Computed values

With r²SCAN ΔSCF, we obtain for F at an interstitial site adjacent to Si-site As in 4H-SiC (P6$_{3}$mc) (4H polytype, charge 0, on the Si site with 4 C at 1.88 to 1.89 Å, atom: As with 4 C at 1.93 to 1.95 Å, part of the defect) (remark: such values missed their lab check) an As 3d core-level shift with respect to As_Si in the +1 charge state of -0.43 eV, an initial-state contribution to the As 3d core-level shift relative to substitutional As on the Si site in charge state +1 of -0.40 eV and a final-state contribution to the As 3d core-level shift relative to As on the Si site in charge state +1 of -0.03 eV. With HSE06 ΔSCF, we obtain for an As atom (bonded to 1 Ga at 2.45 Å, 1 Al at 2.58 Å and 1 In at 2.67 Å; 1.7 Å from the defect's centre; 0.8 Å into the In0.5Ga0.5As from the interface) at an As dangling bond (backed by one Al, one Ga and one In) with added F (charge -2; 0.1 Å into the In0.5Ga0.5As from the interface) in a stack of Al$_{2}$O$_{3}$/As-terminated In$_{0.5}$Ga$_{0.5}$As(001) (remark: atoms' shifts narrowly missed their lab check; one small model of the interface; the alloy is an ordered stand-in; the passivant doesn't stay bonded at the defect; the defect has rebonded away from its first site) an As 3d CLS vs. the same atom with the defect absent of -1.65 eV.